Computed values

orthorhombic tungsten molybdenum selenide (WMo₃Se₈) (space group Pmm2, No. 25) / LDA / reciprocal of the direction-averaged inverse hole effective mass 0.967 m_0
Ge3SiO8 (space group Cmmm) / GGA-PBE / reciprocal of the direction-averaged inverse hole effective mass 1.346 m_0
LaBiAl2O6 (space group I-42m), -0.5% uniaxial strain along [001] / GGA-PBEsol / reciprocal of the direction-averaged inverse hole effective mass 1.244 m_0 / elastic strain energy 0.245 meV per atom / stress along the uniaxial loading direction (positive for tension) -1.264 GPa
TiSiC2 (space group P3m1) / WC (remark: doubtful) / reciprocal of the direction-averaged inverse hole effective mass 1.875 m_0
Na5LiS6 (space group Amm2), +0.8% biaxial strain in the (010) plane / GGA-PBE / reciprocal of the direction-averaged inverse hole effective mass 0.951 m_0
trigonal Al₄Se₃S (space group P3m1, No. 156) / PBE+D3(BJ) / reciprocal of the direction-averaged inverse hole effective mass 0.463 m_0
rhombohedral yttrium oxide (Y₂O₃) (space group R3̄c, No. 167), (0001) biaxial strain, ε = +1.5% / RPBE (remark: doubtful) / reciprocal of the direction-averaged inverse hole effective mass 2.442 m_0
orthorhombic Pb₂STe (space group Pmm2, No. 25), (100) biaxial strain, ε = -3% / GLLB-SC (remark: doubtful) / reciprocal of the direction-averaged inverse hole effective mass 0.229 m_0
cubic barium strontium titanium oxide (BaSrTi₂O₆) (space group Fm3̄m, No. 225), (001) biaxial strain, ε = +0.5% / GGA-PBEsol (remark: doubtful) / reciprocal of the direction-averaged inverse hole effective mass 1.139 m_0
trigonal scandium aluminum nitride (ScAlN₂) (space group P3m1, No. 156), under uniaxial strain of -3.6% in the [112̄0] direction / GGA-PBEsol (remark: doubtful) / reciprocal of the direction-averaged inverse hole effective mass 3.036 m_0
orthorhombic HfPbSi₂O₈ (space group Imm2, No. 44) / TASK / reciprocal of the direction-averaged inverse hole effective mass 1.634 m_0
monoclinic Si₅GeN₈ (space group Cc, No. 9) / AM05 / reciprocal of the direction-averaged inverse hole effective mass 1.420 m_0
rhombohedral NbKO₃, under uniaxial strain of +1% in the [112̄0] direction / GGA-PBEsol (remark: doubtful) / reciprocal of the direction-averaged inverse hole effective mass 1.512 m_0
trigonal Al₄SeS₃ (space group P3m1, No. 156) / GGA-PBEsol / reciprocal of the direction-averaged inverse hole effective mass 0.535 m_0
orthorhombic SnGeN₂ (space group Ima2, No. 46) / LDA / reciprocal of the direction-averaged inverse hole effective mass 0.622 m_0
GaAlP2 (space group P3m1), at 0.5 GPa / GGA-PBE / reciprocal of the direction-averaged inverse hole effective mass 0.317 m_0
orthorhombic lead titanium tin oxide (Pb₂TiSnO₆) (space group Pmm2, No. 25), (100) biaxial strain, ε = -1.5% / revPBE / reciprocal of the direction-averaged inverse hole effective mass 0.582 m_0
rhombohedral gallium aluminum oxide (GaAlO₃) (space group R3c, No. 161), +1.6% biaxial strain in (0001), no Poisson relaxation / GLLB-SC / reciprocal of the direction-averaged inverse hole effective mass 2.172 m_0
tetragonal tungsten molybdenum oxide (WMoO₆) (space group P4cc, No. 103), +1% biaxial strain in (001), no Poisson relaxation / GGA-PBEsol (remark: doubtful) / reciprocal of the direction-averaged inverse hole effective mass 4.757 m_0
SnZnO2 (space group P4mm) / LDA (remark: doubtful) / reciprocal of the direction-averaged inverse hole effective mass 1.042 m_0
orthorhombic SnSi₄C₅ (space group Imm2, No. 44) / PBE+D3(BJ) / reciprocal of the direction-averaged inverse hole effective mass 0.576 m_0
rhombohedral scandium aluminum nitride (Sc₂AlN₃) (space group R3, No. 146) / r²SCAN / reciprocal of the direction-averaged inverse hole effective mass 0.539 m_0 / Hill-averaged shear modulus GH 65.29 GPa / Hill-averaged Young's modulus 171.7 GPa / elastic stiffness constant C11 265.5 GPa / elastic stiffness constant C12 171.8 GPa
monoclinic Zr₃Ge₃N₈ (space group C2, No. 5) / AM05 / reciprocal of the direction-averaged inverse hole effective mass 0.956 m_0
orthorhombic zirconium hafnium oxide (Zr₄HfO₁₀) (space group Immm, No. 71), at 3 GPa / r²SCAN (remark: doubtful) / reciprocal of the direction-averaged inverse hole effective mass 0.709 m_0
monoclinic Ge₂Bi₂Te₅ (space group Cm, No. 8), (100) biaxial strain, ε = -2% / GGA-PBE (remark: doubtful: the gap is so narrow that the bands may be inverted) / reciprocal of the direction-averaged inverse hole effective mass 0.261 m_0
rhombohedral magnesium cadmium sulfide (MgCdS₂) (space group R3̄m, No. 166), (0001) biaxial strain, ε = +1.5% / GGA-PBE / reciprocal of the direction-averaged inverse hole effective mass 0.707 m_0 / elastic strain energy 3.420 meV per atom / average in-plane stress (tensile positive) 2.012 GPa
rhombohedral Zn₂Cd₃S₃Se₂ (space group R3m, No. 160), under uniaxial strain of -3% in the [11̄00] direction / mBJ / reciprocal of the direction-averaged inverse hole effective mass 0.492 m_0
K3Ta2NbO9 (space group P4/mmm), +4.5% shear strain between [100] and [001] / r²SCAN (remark: doubtful) / reciprocal of the direction-averaged inverse hole effective mass 1.524 m_0
Ba5As3H (space group P63/mcm) / LDA / reciprocal of the direction-averaged inverse hole effective mass 0.204 m_0
Mo2Se3Te (space group Imm2), +3% biaxial strain in the (010) plane, other dimensions held / r2SCAN+rVV10 / reciprocal of the direction-averaged inverse hole effective mass 0.902 m_0
2H-GaCuO₂ (space group P6₃/mmc, No. 194) / RPBE (remark: doubtful) / reciprocal of the direction-averaged inverse hole effective mass 3.275 m_0
tetragonal cadmium tin oxide (CdSnO₂) (space group P4/nmm, No. 129) / SCAN / reciprocal of the direction-averaged inverse hole effective mass 0.722 m_0